Computed values

sulfur trioxide (SO$_3$) (P2$_1$/c), point defect B$_{S}$, 1 out of 8 by HISS → theoretical maximum gap around the Fermi energy 3.765 eV, theoretical electronic gap between occupied and empty levels 3.584 eV, net magnetic moment of the simulation cell (spin only) 3 μ_B, largest on-site spin moment 1.121 μ_B